First-principles data

TaPt (P4/mmm) by HISS => average volume per atom 15.9 A^3/atom
KNaAg2Se2 (P-3m1) by PET-MAD-S 1.6 (machine-learned potential) => average volume per atom 24.9 A^3/atom